DFT results

| Crystal | Space group | Case | Functional | Remark | Result |
|---|---|---|---|---|---|
| argutite (GeO₂) | - | Ir_Ge center, charge 0, spin 1/2, about D2h symmetry, nucleus: Ge with 6 O at 1.86 to 1.91 Å, 3.46 Å from the atom with the most spin, mean of 4 alike | PBEsol on HSE06 geometries | - | e²qQ/h of ⁷³Ge 15.9 MHz; local spin population from Voronoi analysis 0.000 electrons |
| monoclinic ZrO₂ | No. 14 | Ge_Zr–Hf_Zr, charge -1, spin 1/2, about C1 symmetry, nucleus: Ge with 3 O at 1.84 to 1.87 Å, part of the defect and with the most spin | PBEsol on HSE06 geometries | this charge is never the stable one | e²qQ/h of ⁷³Ge 24.4 MHz; local spin population from Voronoi analysis 0.427 electrons |
| sapphire (Al₂O₃) | - | Ge_Al–Ge_Al, charge +1, spin 1/2, about C3 symmetry, nucleus: Ge with 6 O at 1.87 to 1.94 Å, part of the defect, 2.84 Å from the atom with the most spin | PBEsol on HSE06 geometries | this charge is never the stable one | e²qQ/h of ⁷³Ge -6.20 MHz; local spin population from Voronoi analysis -0.001 electrons |
| wurtzite AlN | - | Ge_Al–Ge_Al, charge -1, spin 1/2, about Cs symmetry, nucleus: Ge with 4 N at 1.88 to 2.01 Å, part of the defect and with the most spin | DD-PBE0 on HSE06 geometries | this charge is never the stable one | e²qQ/h of ⁷³Ge -35.0 MHz; local spin population from Voronoi analysis 0.281 electrons |
| bixbyite In₂O₃ | - | Ge_In–Mg_In, charge +1, spin 1/2, on the In site with 6 O at a mean 2.18 Å and the In site with 6 O at a mean 2.19 Å, about C1 symmetry, nucleus: Ge with 6 O at 1.91 to 1.98 Å, part of the defect, 5.12 Å from the atom with the most spin | hybrid DFT (HSE06) | a lower, rearranged state exists | e²qQ/h of ⁷³Ge -11.9 MHz; asymmetry parameter η 0.46; local spin population from Voronoi analysis 0.000 electrons |
| beta-Si₃N₄ | - | C_Si–Ge_Si, charge +1, spin 1/2, about C1 symmetry, nucleus: Ge with 4 N at 1.80 to 1.90 Å, part of the defect, 3.34 Å from the atom with the most spin | r²SCAN on HSE06 geometries | - | e²qQ/h of ⁷³Ge -25.5 MHz; local spin population from Voronoi analysis -0.001 electrons |